r2SCAN meta-GGA predicts that Ti on Hf's site in HfO2 (space group Pca21) (net spin 1 μB at charge +1 and 0 μB at charge 0) (remark: the same atoms are lower as another defect; one charge would lose its carrier to a band; such energies were too low in their lab check) has an Eem for electron capture at q = +1 (vertical, if radiative) of 3.94 eV and a vertical optical transition energy for hole ionization at q = +1 of 0.99 eV.

r2SCAN meta-GGA gives the nickel interstitial in gallium nitride GaN (net magnetization 2 μB (q = +2), 1 μB (q = +1)) (remark: such energies were too low in their lab check) an Eem for electron capture at q = +2 (vertical, if radiative) of 0.70 eV and a vertical optical transition energy for hole ionization at q = +2 of 1.67 eV.

r2SCAN meta-GGA predicts that Cu on Si's site in 4H-SiC (space group P63mc) (on the hexagonal site of Si, net spin 3 μB at charge 0 and 2 μB at charge -1) (remark: such energies were too low in their lab check) has an Eem for electron capture at q = 0 (vertical, if radiative) of 1.39 eV, a vertical photoionization energy for electron emission from charge state -1 of 1.88 eV, a vertical emission energy for radiative hole capture at charge state -1 of 0.73 eV and a vertical optical transition energy for hole ionization at q = 0 of 1.22 eV.

HISS gives interstitial As in diamond cubic Si (space group Fd-3m) (net spin 0 μB at charge +1 and 1 μB at charge 0) (remark: such values missed their lab check) an Eem for electron capture at q = +1 (vertical, if radiative) of 0.51 eV, a vertical photoionization energy for electron emission from charge state 0 of 1.25 eV, a vertical emission energy for radiative hole capture at charge state 0 of 0.17 eV and a vertical optical transition energy for hole ionization at q = +1 of 0.91 eV.

HSE06 hybrid DFT gives gallium substituting for silicon in low quartz (SiO2) (net magnetization 2 μB (q = +1), 1 μB (q = 0), metastable geometry for q = 0) (remark: such energies were too low in their lab check) an Eem for electron capture at q = +1 (vertical, if radiative) of 6.47 eV and a vertical optical transition energy for hole ionization at q = +1 of 1.35 eV.